Computed values

Task: estimate the r2SCAN shifted to the HSE06 gap result for CuY3SiSe7 in P6_3.
Answer: real part of the refractive index at 589 nm with the electric field perpendicular to c 3.01 and index of refraction for c-polarized light (589 nm) 2.91

Task: estimate the r2SCAN+U result for U4ThO10 in C2.
Answer: magnetization 0.45 T

Q: What does r2SCAN+rVV10 give for Y5GeTe4 in I4/m?
A: The C11 is 139 GPa, the C12 is 37.8 GPa, the C13 is 19.4 GPa, the C33 is 169 GPa, the C44 is 24.3 GPa and the C66 is 34.9 GPa.

Task: estimate the r2SCAN result for LiEu4B3N6 in Im-3m.
Answer: ε_2^inter(0.5 eV) 14, ε_2^inter(0.75 eV) 9.9, ε_2^inter(1 eV) 6.9, ε_2^inter(1.25 eV) 5.9, ε_2^inter(1.5 eV) 5.0 and ε_2^inter(2 eV) 2.8